Relaxed structures from a DFT study of Mg on Se's site in free-standing monolayer 2H-WSe2

They can include metastable forms and reference structures, such as a clean host or a free molecule. Learned potentials proposed many of the starting structures, and made any amorphous part.

A slab (MgSe71W36, charge +2), relaxed in r2SCAN+rVV10:
108
Lattice="19.7951 0 0 -9.8975 17.143 0 0 0 19" pbc="T T F"
Se 0.001 1.905 7.471
Se 3.285 1.934 7.614
Se 16.491 1.922 7.609
Se 1.667 4.734 7.615
Se -1.664 4.759 7.594
Se -8.257 16.179 7.593
Se 8.26 16.176 7.607
Se 6.594 1.915 7.667
Se 9.897 1.913 7.681
Se 13.2 1.917 7.673
Se 4.954 4.764 7.668
Se 8.248 4.764 7.682
Se 11.543 4.764 7.682
Se 14.837 4.764 7.667
Se -3.306 7.614 7.662
Se 0.004 7.616 7.651
Se 3.306 7.609 7.667
Se 6.601 7.617 7.682
Se 9.896 7.617 7.686
Se 13.192 7.618 7.678
Se -4.954 10.473 7.674
Se -1.65 10.475 7.663
Se 1.656 10.474 7.666
Se 4.955 10.471 7.68
Se 8.248 10.47 7.681
Se 11.545 10.471 7.678
Se -6.606 13.329 7.661
Se -3.301 13.333 7.662
Se 0.003 13.335 7.668
Se 3.306 13.332 7.67
Se 6.611 13.328 7.672
Se 9.896 13.323 7.666
Se -4.949 16.195 7.651
Se -1.647 16.197 7.666
Se 1.652 16.197 7.67
Se 4.952 16.192 7.663
W 0.007 0.084 9.19
W -1.571 2.819 9.193
W 1.558 2.804 9.234
W 3.256 0.027 9.278
W 6.59 0.008 9.326
W 9.898 0.003 9.338
W 13.207 0.01 9.334
W 16.539 0.025 9.29
W 4.923 2.859 9.325
W 8.239 2.859 9.345
W 11.553 2.861 9.348
W 14.87 2.863 9.328
W -3.285 5.693 9.317
W 0.002 5.663 9.279
W 3.287 5.69 9.325
W 6.595 5.712 9.347
W 13.196 5.715 9.345
W -1.65 8.559 9.322
W 1.653 8.56 9.326
W 4.946 8.561 9.345
W 11.547 8.57 9.35
W 14.848 8.564 9.34
W -3.3 11.428 9.332
W 0.002 11.423 9.33
W 3.302 11.427 9.338
W 6.604 11.43 9.347
W 9.898 11.427 9.344
W 13.192 11.433 9.34
W -8.259 14.308 9.316
W -4.959 14.291 9.322
W -1.653 14.289 9.33
W 1.657 14.289 9.334
W 4.963 14.289 9.333
W 8.265 14.301 9.327
W 9.896 5.714 9.353
W 8.247 8.569 9.353
Se 3.204 1.903 10.948
Se -1.597 4.686 10.941
Se 1.601 4.679 10.948
Se -8.287 16.274 10.94
Se 6.571 1.903 10.998
Se 9.894 1.904 11.009
Se 13.218 1.908 11.002
Se 16.581 1.899 10.967
Se 4.933 4.753 11.001
Se 8.242 4.758 11.017
Se 11.55 4.761 11.017
Se 14.86 4.764 10.996
Se -3.284 7.598 10.992
Se 0.001 7.575 10.967
Se 3.284 7.596 10.998
Se 6.593 7.615 11.017
Se 9.898 7.619 11.02
Se 13.202 7.619 11.013
Se -4.946 10.477 11.001
Se -1.647 10.466 10.993
Se 1.647 10.465 10.997
Se 4.947 10.473 11.008
Se 8.249 10.478 11.017
Se 11.55 10.48 11.013
Se -3.307 13.34 10.993
Se 0 13.333 10.994
Se 3.307 13.338 11
Se 6.612 13.349 11.001
Se 9.906 13.344 10.995
Se -6.609 13.356 10.992
Se -4.986 16.213 10.966
Se -1.66 16.193 10.997
Se 1.658 16.194 11
Se 4.982 16.209 10.977
Se 8.286 16.264 10.965
Mg -0.505 1.607 11.529

A slab (MgSe71W36, net moment 2 μB), relaxed in r2SCAN+rVV10:
108
Lattice="19.7951 0 0 -9.8975 17.143 0 0 0 19" pbc="T T F"
Se 0 1.904 7.647
Se 3.324 1.899 7.691
Se 16.472 1.899 7.691
Se -1.657 4.786 7.69
Se 1.657 4.785 7.691
Se 0 7.63 7.748
Se -8.231 16.172 7.692
Se -4.938 16.184 7.748
Se 4.939 16.184 7.748
Se 8.231 16.172 7.691
Se 6.604 1.909 7.76
Se 9.898 1.907 7.774
Se 13.192 1.909 7.76
Se 4.955 4.765 7.758
Se 8.251 4.763 7.776
Se 11.545 4.763 7.776
Se 14.841 4.765 7.758
Se -3.305 7.621 7.76
Se 3.306 7.62 7.76
Se 6.601 7.62 7.776
Se 9.898 7.619 7.782
Se 13.194 7.62 7.776
Se -4.951 10.474 7.774
Se -1.651 10.479 7.764
Se 1.652 10.479 7.764
Se 4.952 10.474 7.774
Se 8.249 10.473 7.776
Se 11.547 10.473 7.776
Se -6.6 13.327 7.76
Se -3.297 13.329 7.764
Se 0 13.333 7.767
Se 3.298 13.329 7.764
Se 6.6 13.327 7.76
Se 9.898 13.327 7.758
Se -1.645 16.19 7.764
Se 1.646 16.19 7.764
W -0.001 0.011 9.305
W -1.64 2.853 9.304
W 1.642 2.851 9.304
W 3.283 0.01 9.378
W 6.597 0.002 9.421
W 9.898 -0.001 9.433
W 13.199 0.002 9.422
W 16.514 0.009 9.378
W 4.932 2.853 9.408
W 8.244 2.857 9.437
W 11.552 2.856 9.437
W 14.863 2.852 9.408
W -3.287 5.702 9.408
W 0 5.694 9.378
W 3.287 5.702 9.408
W 6.596 5.712 9.436
W 9.898 5.713 9.445
W 13.199 5.713 9.436
W -4.946 8.567 9.437
W -1.651 8.568 9.421
W 1.651 8.568 9.421
W 4.946 8.567 9.437
W 8.247 8.572 9.445
W 11.548 8.571 9.445
W -6.6 11.432 9.437
W -3.299 11.428 9.433
W 0 11.426 9.43
W 3.299 11.428 9.434
W 6.6 11.432 9.437
W 9.898 11.431 9.436
W -8.252 14.302 9.408
W -4.952 14.286 9.421
W -1.651 14.287 9.43
W 1.652 14.286 9.431
W 4.952 14.286 9.422
W 8.253 14.302 9.409
Se 3.228 1.898 11.047
Se 16.569 1.898 11.047
Se -1.608 4.703 11.047
Se 1.608 4.702 11.046
Se -8.279 16.256 11.046
Se 8.279 16.255 11.048
Se 6.575 1.904 11.087
Se 9.898 1.903 11.1
Se 13.221 1.904 11.088
Se 4.931 4.751 11.081
Se 8.242 4.758 11.105
Se 11.553 4.758 11.105
Se 14.865 4.751 11.081
Se -3.287 7.599 11.088
Se 0 7.592 11.066
Se 3.287 7.598 11.087
Se 6.593 7.615 11.105
Se 9.898 7.619 11.11
Se 13.203 7.615 11.105
Se -4.947 10.477 11.1
Se -1.648 10.468 11.094
Se 1.649 10.468 11.094
Se 4.948 10.476 11.1
Se 8.248 10.483 11.105
Se 11.547 10.483 11.105
Se -3.305 13.338 11.094
Se 0 13.333 11.094
Se 3.305 13.338 11.094
Se -6.61 13.354 11.088
Se 6.61 13.354 11.088
Se 9.898 13.354 11.081
Se -4.972 16.204 11.066
Se -1.656 16.193 11.094
Se 1.657 16.193 11.094
Se 4.973 16.204 11.066
Mg 0.001 1.907 11.353

A slab (MgSe71W36), relaxed in r2SCAN+rVV10:
108
Lattice="19.7951 0 0 -9.8975 17.143 0 0 0 19" pbc="T T F"
Se 0 1.872 7.617
Se -1.661 4.792 7.693
Se 1.661 4.794 7.692
Se 0 7.662 7.735
Se 9.898 13.295 7.741
Se -8.21 16.137 7.674
Se 8.21 16.137 7.674
Se 3.25 1.92 7.756
Se 6.576 1.916 7.797
Se 9.898 1.914 7.813
Se 13.219 1.916 7.797
Se 16.545 1.921 7.756
Se 4.943 4.752 7.788
Se 8.244 4.753 7.811
Se 11.551 4.752 7.811
Se 14.852 4.752 7.789
Se -3.307 7.623 7.767
Se 3.307 7.624 7.766
Se 6.598 7.603 7.791
Se 9.898 7.598 7.801
Se 13.197 7.603 7.792
Se -4.948 10.469 7.776
Se -1.653 10.496 7.763
Se 1.653 10.496 7.763
Se 4.949 10.469 7.776
Se 8.245 10.451 7.778
Se 11.551 10.451 7.778
Se -6.591 13.311 7.757
Se -3.297 13.341 7.771
Se 3.297 13.341 7.771
Se 6.591 13.311 7.757
Se 0 13.352 7.777
Se -4.943 16.195 7.759
Se -1.65 16.207 7.791
Se 1.65 16.207 7.791
Se 4.944 16.195 7.76
W -1.483 2.936 9.336
W 1.483 2.938 9.334
W 9.898 17.087 9.262
W 6.581 0.005 9.449
W 13.214 0.005 9.449
W 4.9 2.854 9.443
W 14.895 2.854 9.444
W -3.272 5.71 9.427
W 0 5.731 9.373
W 3.272 5.711 9.426
W -4.945 8.567 9.446
W -1.65 8.584 9.419
W 1.651 8.585 9.418
W 4.945 8.567 9.445
W -3.301 11.435 9.436
W 0 11.439 9.431
W 3.301 11.435 9.435
W 6.599 11.421 9.437
W 9.898 11.41 9.432
W 13.196 11.421 9.438
W -4.956 14.288 9.427
W -1.654 14.294 9.445
W 1.654 14.294 9.444
W 4.957 14.289 9.426
W 8.256 14.273 9.394
W 11.54 14.274 9.395
W -6.642 17.116 9.388
W 6.642 17.117 9.388
W 9.898 0.004 9.464
W 8.23 2.852 9.475
W 11.565 2.852 9.475
W 6.584 5.707 9.464
W 9.898 5.703 9.475
W 13.211 5.707 9.465
W 8.245 8.559 9.457
W 11.551 8.559 9.457
Se 3.124 1.905 11.035
Se 16.67 1.905 11.035
Se -8.295 16.214 11.045
Se 8.296 16.214 11.044
Se 6.546 1.902 11.122
Se 9.897 1.902 11.134
Se 13.248 1.901 11.122
Se -1.574 4.759 11.076
Se 1.575 4.76 11.076
Se 4.907 4.753 11.109
Se 8.233 4.756 11.136
Se 11.561 4.756 11.136
Se 14.887 4.753 11.11
Se -3.279 7.614 11.095
Se 0 7.623 11.066
Se 3.28 7.615 11.094
Se 6.585 7.616 11.122
Se 9.897 7.615 11.128
Se 13.21 7.616 11.122
Se -4.946 10.478 11.104
Se -1.648 10.481 11.094
Se 1.649 10.481 11.094
Se 4.946 10.478 11.104
Se 8.247 10.475 11.108
Se 11.548 10.475 11.108
Se -6.614 13.343 11.085
Se -3.312 13.341 11.101
Se 0 13.338 11.104
Se 3.312 13.341 11.1
Se 6.615 13.343 11.085
Se 9.897 13.33 11.071
Se -4.991 16.2 11.083
Se -1.664 16.193 11.117
Se 1.664 16.193 11.117
Se 4.992 16.2 11.083
Mg 0.008 1.639 11.383

A slab (MgSe71W36, charge +1, net moment 1 μB), relaxed in r2SCAN+rVV10:
108
Lattice="19.7951 0 0 -9.8975 17.143 0 0 0 19" pbc="T T F"
Se -0.019 1.893 7.566
Se -1.668 4.805 7.63
Se -8.219 16.152 7.631
Se 3.273 1.926 7.699
Se 6.586 1.915 7.745
Se 13.198 1.916 7.741
Se 16.483 1.911 7.668
Se 1.655 4.727 7.699
Se 14.831 4.766 7.723
Se -3.309 7.631 7.716
Se 0.008 7.631 7.712
Se 3.303 7.603 7.745
Se 13.186 7.619 7.738
Se -4.95 10.475 7.729
Se -1.644 10.483 7.724
Se 1.661 10.479 7.738
Se 11.542 10.466 7.738
Se -6.592 13.318 7.715
Se -3.289 13.334 7.724
Se 0.012 13.339 7.738
Se 3.31 13.334 7.745
Se 6.609 13.328 7.741
Se 9.894 13.317 7.722
Se -4.933 16.19 7.712
Se -1.64 16.198 7.738
Se 1.657 16.199 7.745
Se 4.955 16.193 7.733
Se 8.249 16.176 7.669
Se 9.893 1.912 7.756
Se 4.941 4.757 7.752
Se 8.238 4.761 7.761
Se 11.536 4.762 7.751
Se 6.593 7.61 7.761
Se 9.887 7.612 7.756
Se 4.954 10.468 7.756
Se 8.242 10.465 7.751
W 0.069 0.017 9.244
W -1.602 2.906 9.244
W 3.27 0 9.342
W 1.528 2.785 9.32
W -0.014 5.687 9.342
W 6.594 0.003 9.396
W 9.902 0.003 9.413
W 13.212 0.011 9.404
W 16.537 0.024 9.355
W 4.913 2.849 9.404
W 8.234 2.855 9.422
W 11.553 2.86 9.418
W 14.871 2.867 9.383
W -3.291 5.712 9.366
W 3.275 5.686 9.403
W 6.586 5.706 9.427
W 9.891 5.711 9.425
W 13.194 5.717 9.405
W -1.651 8.57 9.38
W 1.651 8.565 9.396
W 4.941 8.559 9.422
W 8.243 8.567 9.425
W 11.544 8.569 9.412
W 14.845 8.57 9.395
W -6.599 11.427 9.395
W -3.296 11.429 9.391
W 0.005 11.428 9.398
W 3.304 11.43 9.412
W 6.604 11.431 9.418
W 9.899 11.424 9.405
W -8.246 14.293 9.366
W -4.95 14.284 9.38
W -1.647 14.289 9.398
W 1.66 14.291 9.408
W 4.966 14.293 9.404
W 8.27 14.302 9.383
Se 3.189 1.877 11.021
Se 16.601 1.923 11.017
Se -1.618 4.73 11.011
Se 1.572 4.679 11.021
Se 14.864 4.768 11.049
Se -3.291 7.608 11.046
Se -0.006 7.59 11.032
Se -6.603 13.345 11.046
Se 9.912 13.345 11.049
Se -8.258 16.232 11.011
Se -4.976 16.198 11.032
Se 4.991 16.215 11.046
Se 8.318 16.272 11.017
Se 6.566 1.896 11.073
Se 9.897 1.904 11.081
Se 13.23 1.914 11.067
Se 4.919 4.744 11.079
Se 8.238 4.755 11.092
Se 11.553 4.763 11.083
Se 3.276 7.594 11.073
Se 6.589 7.613 11.092
Se 9.898 7.619 11.087
Se 13.203 7.621 11.071
Se -4.945 10.478 11.058
Se -1.649 10.469 11.055
Se 1.647 10.47 11.067
Se 4.948 10.475 11.081
Se 8.253 10.48 11.083
Se 11.552 10.48 11.071
Se -3.304 13.336 11.055
Se 0.002 13.334 11.064
Se 3.313 13.342 11.073
Se 6.623 13.357 11.067
Se -1.656 16.19 11.067
Se 1.665 16.197 11.073
Mg -0.364 1.697 11.434

A slab (MgSe71W36, charge +1, net moment 1 μB), relaxed in r2SCAN+rVV10:
108
Lattice="19.7951 0 0 -9.8975 17.143 0 0 0 19" pbc="T T F"
Se 0.001 1.883 7.564
Se -8.214 16.151 7.63
Se 8.213 16.15 7.628
Se 3.276 1.926 7.699
Se 16.521 1.927 7.701
Se -1.661 4.76 7.676
Se 1.663 4.766 7.671
Se 4.951 4.759 7.746
Se 14.847 4.758 7.747
Se -3.304 7.615 7.735
Se 0 7.635 7.713
Se 3.306 7.617 7.733
Se -4.949 10.469 7.744
Se -1.652 10.484 7.733
Se 1.652 10.484 7.732
Se 4.95 10.47 7.742
Se 8.247 10.46 7.742
Se 11.55 10.46 7.743
Se -6.596 13.318 7.726
Se -3.299 13.336 7.737
Se 0 13.343 7.742
Se 3.298 13.337 7.736
Se 6.596 13.318 7.725
Se 9.898 13.31 7.715
Se -4.943 16.196 7.727
Se -1.649 16.202 7.749
Se 1.649 16.202 7.748
Se 4.943 16.196 7.726
Se 6.586 1.917 7.753
Se 9.898 1.914 7.766
Se 13.21 1.917 7.753
Se 8.248 4.758 7.764
Se 11.549 4.758 7.764
Se 6.601 7.61 7.752
Se 9.899 7.607 7.759
Se 13.196 7.61 7.753
W 9.895 17.117 9.209
W 3.259 0.011 9.349
W 16.536 0.01 9.348
W -1.524 2.86 9.303
W 1.528 2.868 9.297
W 0.001 5.693 9.348
W 6.587 0.008 9.408
W 9.898 0.004 9.421
W 13.208 0.008 9.408
W 4.911 2.859 9.404
W 8.236 2.857 9.429
W 11.56 2.857 9.43
W 14.884 2.858 9.405
W -3.279 5.699 9.394
W 3.281 5.702 9.391
W 6.592 5.711 9.422
W 9.898 5.709 9.431
W 13.205 5.71 9.423
W -4.945 8.564 9.411
W -1.65 8.571 9.391
W 1.651 8.571 9.39
W 4.946 8.565 9.41
W 8.247 8.565 9.419
W 11.549 8.565 9.42
W -3.3 11.431 9.403
W 0 11.431 9.4
W 3.301 11.431 9.402
W 6.601 11.426 9.404
W 9.898 11.42 9.4
W 13.194 11.426 9.406
W -4.96 14.289 9.394
W -1.654 14.292 9.407
W 1.654 14.292 9.407
W 4.959 14.289 9.392
W 8.257 14.292 9.366
W 11.538 14.293 9.367
Se 3.166 1.904 11.019
Se 16.629 1.902 11.019
Se -1.588 4.718 11.029
Se 1.592 4.722 11.028
Se 0.001 7.598 11.036
Se 9.897 13.341 11.041
Se -8.293 16.247 11.006
Se -4.989 16.207 11.042
Se 4.989 16.206 11.041
Se 8.292 16.245 11.004
Se 6.56 1.905 11.08
Se 9.898 1.904 11.09
Se 13.235 1.904 11.08
Se 4.922 4.757 11.072
Se 8.239 4.76 11.094
Se 11.557 4.759 11.094
Se 14.874 4.755 11.074
Se -3.282 7.605 11.064
Se 3.284 7.606 11.062
Se 6.59 7.618 11.084
Se 9.898 7.619 11.09
Se 13.206 7.617 11.085
Se -4.947 10.477 11.071
Se -1.648 10.473 11.063
Se 1.649 10.473 11.062
Se 4.947 10.477 11.07
Se 8.248 10.479 11.075
Se 11.547 10.479 11.075
Se -6.616 13.348 11.054
Se -3.311 13.34 11.067
Se 0 13.335 11.068
Se 3.311 13.34 11.066
Se 6.616 13.348 11.053
Se -1.661 16.194 11.077
Se 1.661 16.194 11.077
Mg 0.038 1.598 11.436

A slab (MgSe71W36, charge +1, net moment 3 μB), relaxed in r2SCAN+rVV10:
108
Lattice="19.7951 0 0 -9.8975 17.143 0 0 0 19" pbc="T T F"
Se 0 1.905 7.643
Se 3.324 1.895 7.677
Se 6.6 1.907 7.742
Se 13.196 1.908 7.742
Se 16.473 1.893 7.675
Se -1.653 4.784 7.674
Se 1.654 4.783 7.675
Se 4.952 4.765 7.74
Se 14.843 4.765 7.74
Se -3.307 7.617 7.742
Se -0.001 7.631 7.73
Se 3.308 7.618 7.741
Se -1.65 10.478 7.744
Se 1.651 10.477 7.744
Se -6.6 13.328 7.743
Se -3.3 13.328 7.746
Se -0.001 13.335 7.746
Se 3.3 13.329 7.745
Se 6.6 13.326 7.742
Se 9.897 13.331 7.741
Se -8.234 16.173 7.682
Se -4.941 16.187 7.73
Se -1.644 16.191 7.745
Se 1.645 16.189 7.745
Se 4.94 16.187 7.73
Se 8.235 16.174 7.681
Se 9.897 1.909 7.752
Se 8.252 4.762 7.755
Se 11.544 4.761 7.755
Se 6.599 7.617 7.756
Se 9.897 7.621 7.76
Se 13.197 7.619 7.756
Se -4.953 10.477 7.753
Se 4.951 10.476 7.752
Se 8.251 10.474 7.756
Se 11.546 10.473 7.756
W 0 0.009 9.304
W -1.649 2.855 9.293
W 1.65 2.853 9.294
W 3.282 0.007 9.368
W 6.598 -0.001 9.404
W 9.899 0.003 9.414
W 13.196 0.001 9.404
W 16.513 0.004 9.366
W 4.933 2.854 9.393
W 8.242 2.856 9.418
W 11.553 2.854 9.418
W 14.866 2.853 9.393
W -3.282 5.697 9.392
W 0 5.699 9.365
W 3.283 5.7 9.392
W 6.598 5.709 9.417
W 9.899 5.716 9.425
W 13.197 5.711 9.417
W -4.945 8.571 9.419
W -1.654 8.567 9.404
W 1.653 8.565 9.403
W 4.947 8.571 9.418
W 8.245 8.571 9.425
W 11.55 8.569 9.425
W -3.298 11.425 9.415
W 0.001 11.43 9.411
W 3.297 11.427 9.415
W 6.602 11.43 9.419
W 9.899 11.434 9.419
W 13.193 11.432 9.419
W -8.25 14.299 9.395
W -4.952 14.29 9.405
W -1.653 14.286 9.412
W 1.652 14.284 9.411
W 4.953 14.289 9.404
W 8.25 14.301 9.394
Se 3.234 1.897 11.036
Se 16.564 1.895 11.035
Se -1.605 4.703 11.036
Se 1.607 4.702 11.036
Se -8.277 16.251 11.039
Se 8.277 16.251 11.039
Se 6.576 1.902 11.071
Se 9.897 1.905 11.083
Se 13.221 1.903 11.071
Se 4.931 4.754 11.065
Se 8.245 4.758 11.087
Se 11.551 4.756 11.087
Se 14.863 4.753 11.065
Se -3.289 7.597 11.071
Se -0.001 7.597 11.051
Se 3.29 7.599 11.07
Se 6.592 7.613 11.086
Se 9.897 7.62 11.092
Se 13.205 7.615 11.087
Se -4.948 10.479 11.084
Se -1.646 10.469 11.076
Se 1.647 10.467 11.076
Se 4.947 10.478 11.083
Se 8.25 10.481 11.087
Se 11.546 10.48 11.088
Se -3.305 13.335 11.076
Se 0 13.335 11.077
Se 3.307 13.337 11.076
Se -6.606 13.352 11.073
Se 6.607 13.35 11.072
Se 9.897 13.354 11.067
Se -4.969 16.204 11.054
Se -1.653 16.192 11.076
Se 1.654 16.191 11.076
Se 4.968 16.203 11.053
Mg 0.009 1.912 11.357

A slab (MgSe71W36, charge +1, net moment 1 μB), relaxed in HSE06:
108
Lattice="19.7233 0 0 -9.8616 17.0809 0 0 0 19" pbc="T T F"
Se 0.002 1.877 7.57
Se -8.186 16.094 7.628
Se 8.183 16.091 7.624
Se 3.264 1.921 7.693
Se 6.561 1.911 7.741
Se 13.163 1.911 7.741
Se 16.463 1.921 7.696
Se -1.655 4.739 7.672
Se 1.658 4.749 7.664
Se 4.932 4.742 7.735
Se 8.218 4.742 7.749
Se 14.795 4.741 7.738
Se -3.292 7.586 7.725
Se -0.001 7.606 7.704
Se 3.293 7.59 7.721
Se 6.576 7.584 7.737
Se 9.863 7.581 7.744
Se 13.15 7.582 7.74
Se -4.931 10.431 7.732
Se -1.647 10.445 7.721
Se 1.645 10.446 7.719
Se 4.931 10.432 7.728
Se 8.217 10.423 7.728
Se 11.508 10.423 7.73
Se -6.573 13.271 7.716
Se -3.288 13.289 7.725
Se -0.001 13.295 7.728
Se 3.286 13.289 7.723
Se 6.571 13.27 7.713
Se 9.862 13.263 7.706
Se -4.928 16.139 7.719
Se -1.644 16.144 7.736
Se 1.642 16.144 7.735
Se 4.925 16.138 7.716
Se 9.862 1.907 7.751
Se 11.508 4.742 7.75
W 9.855 17.051 9.208
W 3.248 0.014 9.341
W 16.474 0.011 9.34
W -1.524 2.85 9.299
W 1.531 2.864 9.291
W 0.002 5.673 9.339
W 6.563 0.009 9.393
W 9.861 0.005 9.403
W 13.159 0.008 9.392
W 8.206 2.848 9.411
W 11.518 2.847 9.412
W 14.83 2.848 9.393
W 4.895 2.85 9.391
W -3.267 5.678 9.384
W 3.27 5.682 9.379
W 6.568 5.691 9.405
W 9.862 5.689 9.412
W 13.157 5.69 9.407
W -4.927 8.533 9.396
W -1.644 8.54 9.377
W 1.645 8.541 9.375
W 4.928 8.535 9.393
W 8.217 8.535 9.4
W 11.508 8.534 9.402
W -3.289 11.39 9.388
W -0.001 11.39 9.383
W 3.288 11.39 9.385
W 6.576 11.385 9.387
W 9.862 11.379 9.384
W 13.146 11.385 9.39
W -4.942 14.238 9.38
W -1.649 14.241 9.391
W 1.647 14.241 9.39
W 4.94 14.237 9.377
W 8.224 14.238 9.354
W 11.496 14.239 9.357
Se 3.165 1.899 11.008
Se 16.558 1.893 11.008
Se -1.583 4.705 11.018
Se 1.589 4.712 11.017
Se -3.271 7.58 11.047
Se 0.001 7.573 11.02
Se 3.273 7.582 11.044
Se -1.642 10.436 11.044
Se 1.642 10.437 11.043
Se 4.929 10.44 11.049
Se -6.591 13.298 11.037
Se -3.298 13.292 11.048
Se 0 13.288 11.048
Se 3.297 13.292 11.045
Se 6.588 13.297 11.035
Se 9.86 13.29 11.025
Se -4.969 16.148 11.026
Se 4.967 16.146 11.024
Se -8.26 16.181 10.994
Se 8.255 16.177 10.993
Se 6.54 1.899 11.061
Se 9.862 1.899 11.068
Se 13.183 1.897 11.061
Se 4.908 4.743 11.055
Se 8.21 4.744 11.072
Se 11.514 4.743 11.073
Se 14.817 4.739 11.058
Se 6.567 7.592 11.063
Se 9.862 7.591 11.067
Se 13.157 7.591 11.065
Se -4.929 10.439 11.052
Se 8.218 10.44 11.054
Se 11.505 10.44 11.055
Se -1.655 16.136 11.057
Se 1.653 16.135 11.056
Mg 0.05 1.615 11.43

A slab (MgSe71W36), relaxed in HSE06:
108
Lattice="19.7233 0 0 -9.8616 17.0809 0 0 0 19" pbc="T T F"
Se 0 1.867 7.624
Se -1.655 4.776 7.686
Se 1.656 4.776 7.686
Se 0 7.636 7.726
Se 9.862 13.248 7.738
Se -8.183 16.079 7.677
Se 8.183 16.079 7.676
Se 3.238 1.913 7.753
Se 6.552 1.909 7.787
Se 9.862 1.907 7.8
Se 13.172 1.909 7.787
Se 16.486 1.913 7.753
Se 4.924 4.735 7.779
Se 8.214 4.736 7.798
Se 11.51 4.736 7.797
Se 14.8 4.735 7.779
Se -3.294 7.596 7.758
Se 3.295 7.596 7.758
Se 6.574 7.577 7.78
Se 9.862 7.572 7.788
Se 13.15 7.576 7.78
Se -4.93 10.432 7.766
Se 4.931 10.432 7.766
Se 8.215 10.414 7.768
Se 11.509 10.414 7.768
Se -1.647 10.459 7.753
Se 1.647 10.459 7.753
Se -6.568 13.264 7.751
Se -3.286 13.294 7.762
Se 0 13.304 7.767
Se 3.287 13.293 7.762
Se 6.568 13.264 7.751
Se -4.929 16.137 7.754
Se -1.645 16.148 7.781
Se 1.645 16.148 7.78
Se 4.929 16.137 7.754
W -1.483 2.932 9.328
W 1.484 2.933 9.328
W 9.861 17.025 9.269
W 6.557 0.006 9.436
W 9.862 0.005 9.448
W 13.166 0.006 9.436
W 4.885 2.846 9.433
W 14.839 2.846 9.433
W -3.26 5.691 9.416
W 0 5.713 9.362
W 3.261 5.691 9.416
W 6.56 5.687 9.449
W 13.164 5.687 9.449
W -4.926 8.536 9.432
W 4.927 8.537 9.432
W 8.215 8.528 9.442
W 11.509 8.527 9.442
W -1.644 8.555 9.406
W 1.645 8.555 9.406
W -3.289 11.394 9.423
W 0 11.399 9.418
W 3.289 11.394 9.423
W 6.575 11.379 9.425
W 9.862 11.368 9.421
W 13.149 11.379 9.426
W -4.939 14.237 9.416
W -1.648 14.243 9.431
W 1.648 14.243 9.431
W 4.939 14.237 9.416
W 8.225 14.219 9.389
W 11.498 14.219 9.389
W -6.618 17.056 9.383
W 6.619 17.056 9.383
W 8.201 2.842 9.458
W 11.523 2.842 9.458
W 9.862 5.683 9.457
Se 3.122 1.901 11.024
Se 16.601 1.9 11.024
Se -8.261 16.147 11.039
Se 8.261 16.147 11.039
Se 6.527 1.896 11.105
Se 9.862 1.897 11.113
Se 13.197 1.896 11.104
Se -1.568 4.748 11.064
Se 1.569 4.749 11.064
Se 4.892 4.738 11.094
Se 8.205 4.74 11.116
Se 11.519 4.74 11.116
Se 14.832 4.738 11.094
Se -3.267 7.589 11.078
Se 0 7.597 11.05
Se 3.268 7.589 11.078
Se 6.562 7.589 11.104
Se 9.862 7.587 11.109
Se 13.162 7.588 11.104
Se -4.927 10.44 11.088
Se -1.642 10.444 11.077
Se 1.642 10.445 11.077
Se 4.928 10.44 11.088
Se 8.217 10.435 11.092
Se 11.507 10.435 11.092
Se -6.588 13.291 11.072
Se -3.298 13.293 11.085
Se 0 13.291 11.087
Se 3.299 13.293 11.085
Se 6.589 13.291 11.072
Se 9.862 13.278 11.061
Se -4.971 16.141 11.07
Se -1.657 16.136 11.099
Se 1.657 16.136 11.099
Se 4.971 16.141 11.07
Mg 0.001 1.654 11.376
